| Compound | Symmetry | Method | Result |
|---|---|---|---|
| orthorhombic LaEuGa3O7 | Cmm2 | r2SCAN | magnetisation μ_0M 0.47 T; Fermi-level spin polarization 89 % |
| monoclinic Ba3Br5Cl | C2/c | r2SCAN+rVV10 | mean atomic volume 36.7 Å³ per atom |
| W4Mo3 | C2/m | r2SCAN | Re(ε) at 633 nm 5.0; imaginary part of the dielectric function at 633 nm 29 |
| wolframite-type NiWO4 | - | r2SCAN+U | electron DOS effective mass 3.7 mₑ; electron effective density of states (Nc) at 300 K 1.8e+20 cm^-3; separation between the lowest conduction band and the next one of the same spin 0.13 eV; effective mass of holes 4.9 mₑ; m_h* (DOS) 8.1 mₑ; effective density of states in the valence band at 300 K 5.8e+20 cm^-3 |
| trigonal NiNb2O6 | P321 | r2SCAN+U | mean atoms-in-molecules (AIM) basin volume for Ni 8.5 Å3; mean atoms-in-molecules (AIM) basin volume for Nb 9.1 Å3; mean atoms-in-molecules (AIM) basin volume for O 12.1 Å3 |
| monoclinic TiNb5C4 | C2/m | r2SCAN | mean atoms-in-molecules (AIM) basin volume for Ti 7.9 Å3; mean atoms-in-molecules (AIM) basin volume for Nb 14.8 Å3; mean atoms-in-molecules (AIM) basin volume for C 11.7 Å3 |
| orthorhombic Sr5Ca2Sn3N2 | Cmmm | r2SCAN | λ at the reflectance dip 440 nm; reflectance at the dip minimum 36 % |
| Ti2RhGa | Cmmm | r2SCAN | Ti 3d PDOS at E_F (states/eV/Ti atom) 0.88; Rh 4d PDOS at E_F (states/eV/Rh atom) 0.37; Ga 4s PDOS at E_F (states/eV/Ga atom) 0.016; Ga 4p PDOS at E_F (states/eV/Ga atom) 0.16 |